Calculated properties

Task: estimate the HSE06 result for V_Si near the interface of SiO2 on the 4H polytype of SiC, (11-20) face (0.7 Å into the 4H-SiC from interface 1, at a site bonded to 3 C + 1 O) (remark: one site in one model; a metastable level; the defect moves or rebonds away from this site; includes a wider rearrangement of the stack; its rebonding leaves an atom further out short of a bond; this method missed its lab check; includes rebonding).
Answer: optical transition level for charge -1 → 0 above E_V of 4H-SiC 2.17 eV, ionic relaxation energy in charge state 0 after a vertical transition from charge state -1 0.64 eV and mass-weighted atomic displacement on charge capture or emission, ΔQ (0/-1) 12.3 amu^½ Å

Q: What does r2SCAN give for Mg at the Rh(111)/β-Si3N4(0001) coincidence interface (one solute atom per 1.56 nm², matched at 25:3 surface cells, rotated by 30°, Si3N4 strained by 2% and 2%) (remark: not checked against measurements; an idealized interface, with no sites tried inside the Si3N4; the host has moments that may be an artifact; the fracture surfaces are metastable; includes a transfer of charge that parted faces wouldn't have)?
A: The E_seg^FS, solute from a bulk substitutional site in Rh to the Si3N4 fracture surface (negative = binding) is -0.96 eV.

Q: What does HSE06 at r²SCAN's lattice give for Hf on Y's site next to interstitial O in cubic Y2O3 (Ia-3) (charge -1, C1 symmetry)?
A: The O–Hf bond length at the defect is 2.045 Å.

Q: What does RPBE on rescaled rev-vdW-DF2 geometries give for a single niobium atom substituted into the molybdenum lattice 1.4 Å beneath the (100) face (remark: the same calculation in rev-vdW-DF2 missed its lab check on pure metals)?
A: The E_f(Nb_Mo) with respect to solid Nb and Mo is -0.21 eV and the energy of segregation from the corresponding site 4.6 Å deep to this site (negative if favorable) is -0.01 eV.